When F on O's site next to Nb on Hf's site in monoclinic HfO2 (P21/c) (charge +1, spin 1/2, on the O site with 3 Hf at a mean 2.08 Å, about C1 symmetry, nucleus: Hf with 7 O at 2.04 to 2.25 Å, 3.37 Å from the atom with the most spin) is calculated with PBEsol on HSE06 geometries, the Voronoi atomic spin population ρ is 0.005 electrons.